DFT results

TaNb₉(101) in P4/mmm, 9.6 Å film | HISS | calculated band gap 0.00 eV